Relaxed structures from a DFT study of Nb on Al's site in GaAl7N8 (Cm)

They can include metastable forms and reference structures, such as a clean host or a free molecule. Learned potentials proposed many of the starting structures, and made any amorphous part.

A periodic cell (Al27Ga4N32Nb, charge -3, net moment 1 μB), relaxed in DD-RSH-CAM with forces of up to 0.24 eV/Å left:
64
Lattice="-5.0094 -6.2314 -5.3961 5.0094 -6.2314 5.3961 -5.0098 -6.2314 5.3975" pbc="T T T"
Al -5.036 -7.673 -2.77
N -4.422 -9.328 -1.917
Al -2.553 -9.314 -1.863
Al -2.509 -6.227 -1.775
Al -2.477 -3.126 -1.781
N -4.359 -6.342 -1.67
N -2.033 -9.244 -0.088
Al -0.087 -9.373 0.034
N -6.806 -9.273 -0.04
Ga -4.888 -9.293 -0.044
Al -5.006 -6.24 0.032
N -1.949 -6.213 0.036
Ga -0.012 -6.242 0.007
N -1.903 -3.151 0.04
Al -0.001 -3.146 0.009
Ga -0.172 -12.461 0.209
Al -7.164 -10.875 0.895
N -4.4 -10.92 0.887
Al -2.312 -10.92 0.889
Al -2.533 -7.765 0.922
N 0.607 -7.803 0.903
Al -2.532 -4.682 0.937
N 0.602 -4.667 0.913
N 0.666 -1.699 0.887
N -4.399 -7.732 0.997
Nb 0.051 -10.907 2.218
N -6.913 -13.996 2.683
Al -5.032 -14.028 2.722
N -1.946 -14.049 2.701
Al -4.879 -10.914 2.704
N -1.939 -7.779 2.724
Al -0.029 -7.846 2.685
N -1.942 -4.675 2.729
Al -0.037 -4.657 2.683
N -6.796 -10.917 2.759
N -2.157 -10.903 2.776
Al -5.023 -7.764 2.758
Al 2.421 -6.264 3.528
N 0.534 -6.226 3.512
N -4.459 -15.574 3.612
Al -2.536 -15.581 3.636
N -4.403 -12.503 3.587
Al -2.505 -12.482 3.605
N -4.444 -9.325 3.622
Al -2.544 -9.341 3.614
N 0.688 -9.237 3.672
N -4.442 -6.228 3.67
Al -2.531 -6.225 3.66
N 2.797 -6.35 5.297
N -1.91 -12.471 5.418
N -1.946 -9.359 5.404
Ga -0.006 -9.369 5.409
N -1.792 -6.268 5.392
Al 0.129 -6.259 5.369
N -3.9 -16.882 6.097
Al -2.504 -14.051 6.289
Al -2.516 -10.91 6.292
Al -2.488 -7.783 6.286
Al 2.442 -7.833 6.31
N 0.59 -10.947 6.374
N 0.573 -7.795 6.368
N -1.903 -14.036 8.075
N -1.926 -10.912 8.089
Al -0.022 -10.923 8.163

A periodic cell (Al27Ga4N32Nb, charge -3, net moment 3 μB), relaxed in DD-RSH-CAM with forces of up to 0.11 eV/Å left:
64
Lattice="-5.0094 -6.2314 -5.3961 5.0094 -6.2314 5.3961 -5.0098 -6.2314 5.3975" pbc="T T T"
Al -5.026 -7.702 -2.744
N -4.399 -9.34 -1.9
Al -2.521 -9.338 -1.84
Al -2.489 -6.241 -1.775
Al -2.455 -3.105 -1.781
N -4.331 -6.363 -1.654
N -1.958 -9.321 -0.053
N -6.836 -9.288 -0.046
Ga -4.92 -9.313 -0.039
Al -0.007 -9.345 0.045
Al -4.993 -6.251 0.041
N -1.939 -6.231 0.04
Ga -0.002 -6.226 0.015
N -1.89 -3.146 0.041
Al 0.005 -3.108 0.018
Ga -0.118 -12.38 0.237
Al -2.405 -10.973 0.901
Al -7.28 -10.885 0.867
N -4.405 -10.93 0.884
Al -2.507 -7.803 0.921
N 0.639 -7.785 0.903
Al -2.519 -4.683 0.93
N 0.615 -4.638 0.909
N 0.67 -1.644 0.903
N -4.38 -7.756 0.985
Nb -0.053 -10.933 2.415
N -6.907 -14.013 2.693
Al -5.03 -14.027 2.716
N -1.938 -14.045 2.697
N -6.845 -10.913 2.73
Al -4.903 -10.906 2.698
Al -0.025 -7.855 2.676
Al -5.015 -7.758 2.749
N -1.939 -7.779 2.723
N -1.933 -4.67 2.72
Al -0.03 -4.658 2.679
N -2.233 -10.899 2.771
Al 2.421 -6.266 3.511
N 0.533 -6.221 3.498
N -4.444 -15.56 3.591
Al -2.536 -15.58 3.617
N -4.423 -12.497 3.586
Al -2.523 -12.487 3.6
N -4.462 -9.315 3.628
Al -2.558 -9.328 3.611
N -4.434 -6.228 3.64
Al -2.529 -6.223 3.65
N 0.727 -9.193 3.69
N 2.788 -6.338 5.275
N -1.899 -12.466 5.404
Ga 0.003 -9.357 5.413
N -1.945 -9.35 5.399
N -1.799 -6.266 5.386
Al 0.117 -6.26 5.352
N -4.018 -16.961 6.037
Al -2.485 -14.042 6.282
Al -2.503 -10.905 6.285
Al -2.477 -7.774 6.292
Al 2.455 -7.82 6.295
N 0.603 -10.95 6.363
N 0.582 -7.781 6.369
N -1.887 -14.029 8.057
N -1.916 -10.914 8.078
Al -0.01 -10.919 8.156

A periodic cell (Al27Ga4N32Nb, charge -1, net moment 1 μB), relaxed in DD-RSH-CAM:
64
Lattice="-5.0094 -6.2314 -5.3961 5.0094 -6.2314 5.3961 -5.0098 -6.2314 5.3975" pbc="T T T"
Al -5.046 -7.836 -2.672
N -4.401 -9.388 -1.849
Al -2.513 -9.35 -1.814
Al -2.542 -6.279 -1.802
N -4.396 -6.48 -1.616
N -6.957 -9.337 -0.014
Ga -5.015 -9.345 -0.009
N -1.943 -9.338 -0.014
N -1.953 -6.233 0.011
Ga -0.014 -6.226 0.004
N -1.897 -3.112 0.031
Al 0 -3.112 0.018
Al -7.515 -10.928 0.858
N -4.422 -10.934 0.922
Al -2.509 -10.904 0.927
Al -2.522 -7.791 0.907
N 0.589 -7.827 0.923
Al -2.525 -4.674 0.893
N 0.6 -4.639 0.927
N 0.583 -1.572 0.933
N -4.406 -7.793 0.966
N -6.905 -14.031 2.694
Al -5.016 -13.995 2.691
N -1.928 -14.032 2.705
Nb 0.416 -10.969 2.654
N -6.966 -10.879 2.716
Al -5.031 -10.9 2.708
N -1.949 -10.911 2.695
Al -5.014 -7.803 2.714
N -1.919 -7.795 2.7
Al -0.028 -7.757 2.712
N -1.93 -4.672 2.697
Al -0.029 -4.674 2.693
N -4.435 -15.552 3.548
N -4.398 -6.244 3.528
Al -2.539 -15.578 3.593
N -4.408 -12.457 3.571
Al -2.486 -12.444 3.586
Al -2.505 -9.374 3.585
N -4.433 -9.345 3.62
Al 2.524 -9.294 3.63
Al -2.508 -6.239 3.589
N 0.577 -6.196 3.581
Al 2.473 -6.226 3.579
N 0.678 -9.138 3.683
Al -5.053 -15.537 5.329
Ga 4.963 -6.24 5.35
N -1.943 -12.469 5.42
N -1.992 -9.335 5.41
Ga -0.044 -9.312 5.425
N -1.89 -6.247 5.377
Al 0.007 -6.229 5.387
N 3.017 -6.234 5.379
Al -0.041 -12.51 5.47
N -4.356 -17.07 6.018
Al -2.525 -14.035 6.307
Al -2.52 -10.904 6.304
N 0.587 -10.936 6.31
Al -2.534 -7.757 6.314
Al 2.49 -7.786 6.309
N 0.606 -7.731 6.336
N -1.895 -13.999 8.092
N -1.906 -10.907 8.096
Al -0.008 -10.904 8.093
